Q: What does DFT-PBEsol give for Mg2Cd3SSe4 (R3m)?
A: The bulk modulus is 51 GPa.

Q: What does DFT-PBEsol give for TiTaN2 (P-62m)?
A: The bulk modulus is 319 GPa.

Q: What does DFT-PBEsol give for Au3Zn (Pm-3m)?
A: The bulk modulus is 159 GPa.

Task: estimate the PET-OMat-S (machine-learned potential) result for Mo6RuCo (Pm-3).
Answer: bulk modulus 256 GPa

Task: estimate the DFT-PBEsol result for PtPdBr6 (R-3).
Answer: bulk modulus 39 GPa

Q: What does DFT-HSE06 give for TiTa2Si3C6 (P3m1)?
A: The bulk modulus is 212 GPa.

Q: What does MACE-MPA-0 (machine-learned potential) give for Pb2Cs2O3 (R-3m)?
A: The bulk modulus is 23 GPa.

Task: estimate the DFT-PBEsol result for CuIr3 (Cmmm).
Answer: bulk modulus 324 GPa

Task: estimate the DFT-PBEsol result for La3RuZn2 (P4/mmm).
Answer: bulk modulus 62 GPa

Task: estimate the DFT-PBEsol result for Be2SiGeP3Sb (P1).
Answer: bulk modulus 83 GPa

Task: estimate the DFT-HSE06 result for Ir2Cd3 (P-3m1).
Answer: bulk modulus 125 GPa

Q: What does DFT-PBEsol give for InYN2 (I-42d)?
A: The bulk modulus is 125 GPa.